Simulation summary

We ran LDA on cubic SnS2 (tin disulfide) [#205] (remark: doubtful: it includes the strain energy of another functional's geometry) and found that its energy relative to the Fd-3m phase is 193.3 meV/atom.